a shorted capacitor of polar (Pca21) Hf0.5Zr0.5O2 (111) between Ir(111) electrodes, 6 cation planes thick, ordered alloy, fcc Ir strained to fit the film, abrupt single-domain model, polarization counted from cubic fluorite, polarized from bottom to top, with one O vacancy just above cation plane 5 from the bottom (by its place in the cubic fluorite), on a site that is threefold in the bulk, one per 45 Å², neutral cell | PBEsol on r2SCAN+rVV10 geometries (remark: not checked against measurements; the vacancy moved to another sort of site, and these values are for that one) | vacancy formation energy E_f (O2 reference at 0 K, no correction) 3.10 eV
shorted parallel-plate capacitor made of (0001)-oriented WZ Al0.67Sc0.33N and (111)-oriented, titanium-terminated TiN electrodes, 8 cation planes thick, ordered alloy with zigzag chains of the rarer cation, rock-salt TiN strained to fit the film, abrupt single-domain model, polarized from bottom to top, with one N vacancy in the layer of cation plane 7 from the bottom, one per 55 Å², neutral cell | RPBE on r2SCAN+rVV10 geometries (remark: not checked against measurements; the electrode is strained by up to 5.6%) | vacancy formation energy E_f (N2 reference at 0 K, no correction) 3.35 eV
wurtzite AlN(0001) slab between two RhAl(110) contacts held at equal potential, 8 cation planes thick, CsCl-type RhAl strained to fit the film, abrupt single-domain model, polarized from bottom to top, with one N vacancy in the outermost layer at the bottom interface, one per 83 Å², neutral cell | PBEsol on r2SCAN+rVV10 geometries (remark: not checked against measurements; the electrode is strained by up to 6.4%; an electrode reconstructed) | vacancy formation energy E_f (N2 reference at 0 K, no correction) 2.26 eV
shorted parallel-plate capacitor made of (0001)-oriented WZ Al0.67Sc0.33N and (111)-oriented, silicon-terminated CoSi2 electrodes, 8 cation planes thick, ordered alloy with zigzag chains of the rarer cation, fluorite-type CoSi2 strained to fit the film, abrupt single-domain model, polarized from bottom to top, with one N vacancy in the outermost layer at the top interface, one per 83 Å², neutral cell | LDA on r2SCAN+rVV10 geometries (remark: not checked against measurements; an electrode reconstructed) | vacancy formation energy E_f (N2 reference at 0 K, no correction) 3.71 eV
wurtzite-phase AlN(0001) layer between two tungsten (110) contacts held at the same potential, 8 cation planes thick, bcc W strained to fit the film, abrupt single-domain model, polarized from bottom to top, with one N vacancy in the layer of cation plane 2 from the bottom, one per 42 Å², neutral cell | RPBE on r2SCAN+rVV10 geometries (remark: not checked against measurements) | vacancy formation energy E_f (N2 reference at 0 K, no correction) 4.05 eV
shorted parallel-plate capacitor made of (0001)-oriented WZ AlN and (101)-oriented, oxygen-terminated IrO2 electrodes, 8 cation planes thick, rutile IrO2 strained to fit the film, single domain, polarized from bottom to top, with one N vacancy in the outermost layer at the top interface, one per 50 Å², neutral cell | r2SCAN+rVV10 (remark: not checked against measurements; an electrode reconstructed) | vacancy formation energy E_f (N2 reference at 0 K, no correction) 3.84 eV | net electrons gained by the bottom electrode's host atoms from the defect (QTAIM) 0.00 | ΔNe (Bader, defect to top electrode's own atoms) 0.72
shorted FeCAP made of (111)-oriented Pca21 HfO2 and Ru(0001) electrodes, 6 cation planes thick, hcp Ru strained to fit the film, abrupt single-domain model, polarization counted from cubic fluorite, polarized from bottom to top, with one O vacancy just under cation plane 2 from the bottom (by its place in the cubic fluorite), on a site that is fourfold in the bulk, one per 45 Å², neutral cell | RPBE on r2SCAN+rVV10 geometries (remark: not checked against measurements; includes a local reversal of the film's polarization) | vacancy formation energy E_f (O2 reference at 0 K, no correction) 5.22 eV
wurtzite AlN(0001) slab between two MoSi2(110) contacts held at equal potential, 8 cation planes thick, tetragonal MoSi2 strained to fit the film, abrupt single-domain model, polarized from bottom to top, with one N vacancy in the outermost layer at the bottom interface, one per 75 Å², neutral cell | r2SCAN+rVV10 (remark: not checked against measurements; an electrode reconstructed) | vacancy formation energy E_f (N2 reference at 0 K, no correction) 3.72 eV | net electrons gained by the bottom electrode's host atoms from the defect (QTAIM) 1.88 | ΔNe (Bader, defect to top electrode's own atoms) 0.01
shorted Hf0.5Zr0.5O2-based FeCAP (Pca21 phase, (111) orientation) with Pt(111) electrodes, 6 cation planes thick, ordered alloy, fcc Pt strained to fit the film, abrupt single-domain model, polarization counted from cubic fluorite, polarized from bottom to top, with one O vacancy just above cation plane 4 from the bottom (by its place in the cubic fluorite), on a site that is threefold in the bulk, one per 45 Å², neutral cell | PBEsol on r2SCAN+rVV10 geometries (remark: not checked against measurements; an electrode reconstructed; includes a local reversal of the film's polarization; the defect may be spread over several sites; includes a change in the film far from the defect; includes a slide or shear of the stack; includes the electrode's rearranging) | vacancy formation energy E_f (O2 reference at 0 K, no correction) 3.48 eV
a shorted capacitor of wurtzite Al0.67Sc0.33N (0001) between Mo(110) electrodes, 8 cation planes thick, ordered alloy with zigzag chains of the rarer cation, bcc Mo strained to fit the film, abrupt single-domain model, polarized from bottom to top, with one N vacancy in the outermost layer at the top interface, one per 83 Å², neutral cell | r2SCAN+rVV10 (remark: not checked against measurements) | vacancy formation energy E_f (N2 reference at 0 K, no correction) 3.36 eV | net electrons gained by the bottom electrode's host atoms from the defect (QTAIM) 0.07 | ΔNe (Bader, defect to top electrode's own atoms) 0.12